First-principles data

Crystal & Symmetry & Method & Formation energy from the elements [eV/atom] \\
\hline
cesium rubidium indium bromide (Cs$_2$RbInBr$_6$) & Fm$\bar{3}$m & r2SCAN+rVV10 & -1.64 \\